{"compound": "trigonal Ge2SbAlSe5", "space_group": "P3m1, trigonal", "method": "rev-vdW-DF2", "remark": "doubtful: the gap is so narrow that the bands may be inverted", "me* [m_0]": 0.24}
{"compound": "rhombohedral YInN2", "space_group": "R-3m, rhombohedral", "method": "PET-OMat-S (machine-learned potential)", "elastic stiffness c44 [GPa]": 59.97}
{"compound": "tetragonal NbN", "space_group": "I41md, tetragonal", "system": "(001) biaxial strain, ε = -2.25%", "method": "PBE", "cell parameter a [Å]": 2.845, "length of lattice vector c [Å]": 10.44, "mass density [g/cm³]": 8.403, "mean nearest-neighbour (NN) spacing [Å]": 2.188, "min. N–1NN distance [Å]": 2.188, "largest N–ligand distance in the first coordination shell [Å]": 2.254, "measured": "unstrained NbN (B1 (NaCl), Fm-3m): density = 8.43 g/cm³"}
{"compound": "orthorhombic MgCd2Te3", "space_group": "Immm, orthorhombic", "method": "PBE+D3", "remark": "doubtful", "mean density of states in a window of roughly ±0.2 eV centred on EF [states/eV per atom]": 0.285}